Calculated properties

CH3CH(CH3)OH adsorbed on Rh(111) already carrying 6.0 Cl adatoms per square nanometre, surface cell area 1.01 nm² by rev-vdW-DF2 => Bader charge on the adsorbate (net) 0.09 e, adsorption-induced work function change -0.65 eV, highest harmonic vibrational frequency of the adsorbate 3531 cm-1
Ni(CO)4_ad on the NiSi(111) facet terminated by both Ni and Si and already bearing N(CH3)2 at a surface density of 2.6 nm⁻², surface cell area 1.16 nm² by rev-vdW-DF2 => Bader charge on the adsorbate (net) -0.03 e, adsorption-induced work function change 0.10 eV, highest harmonic vibrational frequency of the adsorbate 2100 cm-1